DFT results

At the r2SCAN level, an O atom (bonded to 2 In and 1 Zn; 3.52 Å from the defect) at an O vacancy holding one H (charge -1; as H on metal; the missing O was bonded to 3 In and 1 Zn; nearest metals Zn at 1.5 Å, Zn at 1.7 Å, Zn at 1.8 Å, Zn at 2.4 Å and Zn at 3.2 Å) in glassy InGaZnO₄ (remark: such values missed their lab check; a learned potential made the glass; metals trap two of the electrons, and in HSE06 such forms are almost never as stable as charge +1; includes a lasting rearrangement of the glass) shows a quadrupole coupling C_Q of ¹⁷O of 4.72 MHz and a field-gradient asymmetry η of 0.62.
According to r2SCAN-D4//ωB97X-D3(BJ), the Ru⁺ + CO + 2e⁻ product channel in the electron ionization of gas-phase Ru(CO) (remark: not checked against measurements; an atom's spin-orbit lowering may be too small) has a thermochemical threshold energy at 0 K of 9.93 eV.
At the r2SCAN+rVV10//rev-vdW-DF2 level, the reaction Ru(acac)(CO)2* → Ru(CO)2* + acac* on Ru/Si-terminated CsCl-type RuSi(110) (acac: acetylacetonate) (remark: this method puts whole depositions too far uphill) shows a reaction energy (each species adsorbed separately) of 0.49 eV.
At the PBEsol ΔSCF on r2SCAN+rVV10 geometries level, a C atom (bonded to 3 H and Si; C-Si 1.86 Å; one of 2 alike) of intact adsorbed SiMe3(OEt) on dried amorphous SiO2, with strained, exposed Si and 1.4 free OH per nm² (coverage 0.69 per nm²) (remark: not checked against measurements; one small patch, and a learned potential made the glass; the surface is metastable, as it has a lower form) shows a core-level C 1s binding-energy shift (relative to C bonded to 3 H and Si in gaseous SiMe3(OEt)) of 0.74 eV.